{"compound": "LiCo(PO4)(OH)", "space_group": "#2", "method": "DFT (r2SCAN)", "density [g/cm3]": 3.73, "signed distance to the hull of all other phases (positive above) [meV atom⁻¹]": -7, "cohesive energy [eV atom⁻¹]": 4.84}
{"compound": "hexagonal ZrP", "method": "DFT (r2SCAN)", "density [g/cm3]": 5.42, "signed distance to the hull of all other phases (positive above) [meV atom⁻¹]": -266, "cohesive energy [eV atom⁻¹]": 6.10, "electronic DOS g(E_F) [per eV per atom]": 0.31, "experiment": "density 5.57 g/cm³ (β, X-ray)"}
{"compound": "Ba6Y2In4O15", "space_group": "#13", "method": "DFT (r2SCAN)", "density [g/cm3]": 6.02, "signed distance to the hull of all other phases (positive above) [meV atom⁻¹]": 29, "cohesive energy [eV atom⁻¹]": 5.35}
{"compound": "CdPtTeO6", "space_group": "#163", "method": "r2SCAN+rVV10", "density [g/cm3]": 7.91, "signed distance to the hull of all other phases (positive above) [meV atom⁻¹]": -43, "cohesive energy [eV atom⁻¹]": 4.10}
{"compound": "PrMnRhSi2", "space_group": "I-4m2", "method": "DFT (r2SCAN)", "density [g/cm3]": 6.78, "signed distance to the hull of all other phases (positive above) [meV atom⁻¹]": -16, "electronic DOS g(E_F) [per eV per atom]": 0.37}
{"compound": "AgSbTe", "space_group": "#12", "method": "r2SCAN+rVV10", "density [g/cm3]": 7.07, "signed distance to the hull of all other phases (positive above) [meV atom⁻¹]": 50, "cohesive energy [eV atom⁻¹]": 2.83, "electronic DOS g(E_F) [per eV per atom]": 0.22}
{"compound": "CsCa(N3)3·H2O", "space_group": "P-1", "method": "DFT (r2SCAN)", "density [g/cm3]": 2.49, "signed distance to the hull of all other phases (positive above) [meV atom⁻¹]": 206, "cohesive energy [eV atom⁻¹]": 4.20}
{"compound": "chalcopyrite MgGeP2", "method": "DFT (r2SCAN)", "density [g/cm3]": 2.99, "signed distance to the hull of all other phases (positive above) [meV atom⁻¹]": 5, "cohesive energy [eV atom⁻¹]": 3.50, "experiment": "MgGeP2 (sphalerite, F-43m): density 2.92 g/cm³ (298 K, X-ray)"}
{"compound": "Ti2ReB2", "space_group": "#127", "method": "DFT (PBEsol)", "density [g/cm3]": 9.23, "signed distance to the hull of all other phases (positive above) [meV atom⁻¹]": -37, "electronic DOS g(E_F) [per eV per atom]": 0.21}
{"compound": "C15 ScCo2", "method": "DFT (r2SCAN)", "density [g/cm3]": 6.59, "signed distance to the hull of all other phases (positive above) [meV atom⁻¹]": -49, "cohesive energy [eV atom⁻¹]": 4.77, "electronic DOS g(E_F) [per eV per atom]": 0.99}
{"compound": "C49 TiSi2", "space_group": "Cmcm", "method": "DFT (r2SCAN)", "density [g/cm3]": 4.07, "signed distance to the hull of all other phases (positive above) [meV atom⁻¹]": -16, "cohesive energy [eV atom⁻¹]": 5.22, "electronic DOS g(E_F) [per eV per atom]": 0.24, "experiment": "density 3.9 g/cm³ (C49)"}
{"compound": "Y2Rh3Ge5", "space_group": "#72", "method": "DFT (r2SCAN)", "density [g/cm3]": 7.96, "cohesive energy [eV atom⁻¹]": 5.23, "electronic DOS g(E_F) [per eV per atom]": 0.46}
{"compound": "RbBaSiO3(OH)", "space_group": "#4", "method": "DFT (r2SCAN)", "density [g/cm3]": 4.14, "signed distance to the hull of all other phases (positive above) [meV atom⁻¹]": 26, "cohesive energy [eV atom⁻¹]": 5.20}
{"compound": "CuHg2BS4", "space_group": "#82", "method": "DFT (r2SCAN)", "density [g/cm3]": 6.52, "signed distance to the hull of all other phases (positive above) [meV atom⁻¹]": 34, "cohesive energy [eV atom⁻¹]": 3.16}
{"compound": "olivine-type Mn2SiS4", "space_group": "Pnma", "method": "DFT (r2SCAN)", "density [g/cm3]": 3.21, "signed distance to the hull of all other phases (positive above) [meV atom⁻¹]": -6, "cohesive energy [eV atom⁻¹]": 4.24, "experiment": "Mn2SiS4 (phase not stated): density 3.11 g/cm³ (orthorhombic)"}
{"compound": "Sr4Mo4O11", "space_group": "#123", "method": "DFT (r2SCAN)", "density [g/cm3]": 6.05, "signed distance to the hull of all other phases (positive above) [meV atom⁻¹]": 100, "cohesive energy [eV atom⁻¹]": 5.70, "electronic DOS g(E_F) [per eV per atom]": 0.08}
{"compound": "cubic K3Sb", "space_group": "Fm-3m", "method": "r2SCAN+rVV10", "density [g/cm3]": 2.70, "signed distance to the hull of all other phases (positive above) [meV atom⁻¹]": -65, "cohesive energy [eV atom⁻¹]": 1.94, "experiment": "density 2.59 g/cm³ (cubic, BiF3 type, X-ray density)"}
{"compound": "MnFe2Co3", "space_group": "#123", "method": "revTPSS", "density [g/cm3]": 8.50, "electronic DOS g(E_F) [per eV per atom]": 0.28}
{"compound": "ordered Hf0.25Ti0.75", "space_group": "#191", "method": "DFT (r2SCAN)", "density [g/cm3]": 7.16, "signed distance to the hull of all other phases (positive above) [meV atom⁻¹]": 8, "cohesive energy [eV atom⁻¹]": 5.11, "electronic DOS g(E_F) [per eV per atom]": 0.61}
{"compound": "zinc-blende InP", "space_group": "#216", "method": "r2SCAN+rVV10", "density [g/cm3]": 4.75, "cohesive energy [eV atom⁻¹]": 3.45, "experiment": "density 4.787 g/cm³ (300 K), cohesive energy 159 kcal/mol (zincblende)"}
{"compound": "Li2MgSi", "space_group": "#215", "method": "DFT (r2SCAN)", "density [g/cm3]": 1.73, "signed distance to the hull of all other phases (positive above) [meV atom⁻¹]": 6, "cohesive energy [eV atom⁻¹]": 2.66}
{"compound": "trigonal Na4Ti5O12", "method": "DFT (r2SCAN)", "density [g/cm3]": 3.73, "signed distance to the hull of all other phases (positive above) [meV atom⁻¹]": -14, "cohesive energy [eV atom⁻¹]": 5.93}
{"compound": "MnGa2", "space_group": "P-1", "method": "DFT (r2SCAN)", "density [g/cm3]": 7.12, "signed distance to the hull of all other phases (positive above) [meV atom⁻¹]": 84, "cohesive energy [eV atom⁻¹]": 3.07, "electronic DOS g(E_F) [per eV per atom]": 0.46}
{"compound": "GeSe", "space_group": "#63", "method": "r2SCAN+rVV10", "density [g/cm3]": 4.79, "signed distance to the hull of all other phases (positive above) [meV atom⁻¹]": 30, "cohesive energy [eV atom⁻¹]": 3.59, "electronic DOS g(E_F) [per eV per atom]": 0.07, "experiment": "GeSe (Pnma): cohesive energy 642 kJ/mol (heats of formation); GeSe (orthorhombic, Pnma): density 5.52 g/cm³"}